DFT results

With r²SCAN+rVV10//rev-vdW-DF2, we obtain for H2O2* → OOH* + H* on ethylbenzene-precovered Mo(110) (1.7 molecules/nm²) (1.75 nm² cell, PhEt: ethylbenzene) (remark: the same calculation in rev-vdW-DF2 missed its lab check on clean surfaces' barriers; the search may have missed a lower arrangement of the layer; only an estimate, as no saddle converged; a reactant or product has no intact minimum) an energy of the transition state relative to the gas-phase reactant of -0.70 eV.